Simulation summary

LaIn2N3 (P-3m1), neutral N interstitial, 24-atom cell | DFT-PBE (remark: doubtful: the moment doesn't fit the electron count, so bands are partly filled on this k-mesh) | net spin moment of the cell 0.868 μB | largest spin moment on one atom 0.193 μB